LaNiGa2 (Cmcm), (110) face, no spin
functional: r2SCAN
workfunction: 3.05 eV

URh6Sn (P4/mmm), (113) face
functional: r2SCAN
workfunction: 4.19 eV

ZrTa2S7 (P21/m), (001) face
functional: r²SCAN+rVV10
workfunction: 5.96 eV

Ti2C (R-3m), (10-17) face
functional: r2SCAN
workfunction: 3.60 eV

Lu5Co4Ge10 (P4/mbm), (100) face, no spin
functional: r2SCAN
workfunction: 4.17 eV

Sm5Ag2Sb (I4/mcm), (001) face
functional: r²SCAN+rVV10
workfunction: 3.54 eV

BaPd2Sn (Pmmn), (001) face
functional: r2SCAN
workfunction: 1.85 eV

MgMo3B8 (C2/m), (31-2) face
functional: r2SCAN
workfunction: 4.42 eV

TaAu12 (Im-3), (211) face
functional: r2SCAN
workfunction: 4.55 eV

Y6Pt7Cu (R-3), (10-10) face
functional: r2SCAN
workfunction: 3.18 eV

Ba13Au14Bi14 (P-3), (2-1-11) surface
functional: r2SCAN
workfunction: 3.74 eV

HfZr2P (P42/n), (211) face
functional: r2SCAN
workfunction: 3.83 eV